Calculated properties

We ran r2SCAN on rhenium replacing titanium (Re_Ti) in cubic strontium titanate and found that its Bader charge on Re for defect charge state q = +3 is 3.12 e, its Bader charge on Re for defect charge state q = +2 is 2.87 e, its Bader charge on Re for defect charge state q = +1 is 2.60 e, its Bader charge on Re for defect charge state q = 0 is 2.36 e and its Bader charge on Re for defect charge state q = -3 is 1.92 e.
When rhenium replacing zirconium (Re_Zr) in baddeleyite (zirconia) is calculated with r2SCAN, the Bader charge on Re for defect charge state q = -3 is 1.13 e.
We ran r2SCAN+rVV10 on rhenium replacing aluminum (Re_Al) in ordered AlSb₀.₇₅As₀.₂₅ (P-43m) (alloy with an ordered atomic arrangement) and found that its Bader charge on Re for defect charge state q = +2 is 0.22 e, its Bader charge on Re for defect charge state q = 0 is 0.11 e and its Bader charge on Re for defect charge state q = -1 is 0.03 e.